Calculated properties

formula, system, method, remark, ¹⁷O QCC (C_Q) [MHz], quadrupole asymmetry parameter η
a-InGaZnO4, "O atom (bonded to 2 In and 1 Ga; 2.49 Å from the defect) at interstitial H (charge -1; as H on metal; nearest metals Ga at 1.6 Å, In at 2.1 Å, In at 2.7 Å, Zn at 3.3 Å and In at 3.4 Å)", DFT (r2SCAN), such values missed their lab check; a learned potential made the glass; usually not the lowest form at this charge, 4.77, 0.44